First-principles data

Calculations on the neutral point defect Vac_Al (next to 5 Al and 7 Ti) in Ti₄NbAl₅ (space group Cm, No. 8) (supercell size: 30 atoms) with r2SCAN yield a density of states within about 0.4 eV of the Fermi level of 0.789 states/eV per atom.
With MACE-MPA-0+D3(BJ) (machine-learned potential), we obtain for a 2D sheet of Hf₂TiSnS₈ (space group C2/m, No. 12) (layer number N = 1) a formation energy of -1.21 eV/atom.
With PBEsol, we obtain for a (11-20) film of Pt2Zn4AlSi (about 10 Å thick (on the ordered crystal's own axes), with Ni for the outermost Pt) a density of states within about 0.2 eV of the Fermi level of 0.314 states/eV per atom.
Calculations on the point defect Sb_Se in a sheet of NbWS₃Se (on 1 of 6 sublattice sites) with PBEsol (remark: doubtful) yield a work function of 5.81 eV.
Calculations on Ca substituting for Mg (site 1 of 2) in SrMg2Rh (space group R3m) (1 in 16) with HSE06 yield a density of states within about 0.4 eV of the Fermi level of 0.398 states/eV per atom.
Calculations on a (101) film of Ti2WSi2 (about 11 Å thick (on the ordered crystal's own axes), with Zr for the outermost Ti) with HSE06 yield a theoretical band gap of 0.00 eV.
With MS-PBEl, we obtain for Cu3SbSe4 (space group I-42m) a density of states within about 0.4 eV of the Fermi level of 0.339 states/eV per atom.
Calculations on Si substituting for Al (site 3 of 3) in Au8Al3 (space group R-3c) (1 in 12) with r²SCAN+SOC (remark: doubtful: it includes the strain energy of another functional's geometry) yield a substitution energy of 1.73 eV.
Calculations on the neutral point defect Ta_Mo in Ta₇Mo (space group R-3m, No. 166) (supercell size: 32 atoms) with r2SCAN yield a largest shift of a host atom of 0.058 Å.
Calculations on MoW₃Cr₉ (space group R3m, No. 160) with HSEsol yield a volume of 12.4 Å³/atom.
With PBEsol, we obtain for the point defect Li_Zn (9-fold site) in Ba₂Zn₂Al (space group C2/m, No. 12) (on 1 of 12 sublattice sites) a substitution energy of 0.45 eV.
With PBEsol, we obtain for the (10-10) facet of MgPb₂S₂Se (space group P-3m1, No. 164) (14.0 Å thick) an electron affinity of 4.16 eV.